Computed values

the transition state for diffusion of H into the Mo(110) surface, the most weakly bound atom of an adsorbed layer of 10.7 H atoms/nm² (6 per cell), with the others left on the surface, between its most stable site on the surface and that up to 2.15 Å deep
functional: rev-vdW-DF2
remark: rough, as the saddle is mainly a motion of other atoms; the saddle leads to a state with another adatom moved
lower transverse-mode frequency of hydrogen in the rigid-lattice approximation: 1286 cm⁻¹
larger of the two hydrogen normal-mode frequencies transverse to the reaction path with the host immobilized: 1569 cm⁻¹